Computed values

With r2SCAN, we obtain for La2OS2 (Ibam) a cell volume per atom of 23 Å^3/atom.
Calculations on RhW₃ (Pm3̄m) with AM05 yield a formation energy of 0.1 eV atom⁻¹.